{"compound": "Ba₂RaSb₂", "space_group": "Pnma", "method": "r2SCAN+rVV10", "Δ_rE for release of Sb(s) [eV per Sb atom]": 2.34}
{"compound": "RhSbTh", "space_group": "F-43m", "method": "DFT (r2SCAN)", "Δ_rE for release of Sb(s) [eV per Sb atom]": 1.53, "mass fraction released as Sb in the first step [%]": 26.7}